- orthorhombic NbTaB (No. 63): r2SCAN E_f -0.58 eV atom⁻¹
- cubic Cu3LaLi4F12 (No. 204): r2SCAN+U E_f -2.85 eV atom⁻¹
- orthorhombic Pd2P (No. 62): r2SCAN E_f -0.44 eV atom⁻¹
- tetragonal Sc2BC2 (No. 139): r2SCAN E_f -0.70 eV atom⁻¹
- monoclinic EuBiO5N (No. 8): r2SCAN E_f -1.51 eV atom⁻¹
- monoclinic C10H9NO (No. 4): r2SCAN+rVV10 E_f -0.08 eV atom⁻¹
- hexagonal RuBa3N3 (No. 176): r2SCAN E_f -0.68 eV atom⁻¹
- tetragonal FeBiSr2O6 (No. 87): r2SCAN+U E_f -2.18 eV atom⁻¹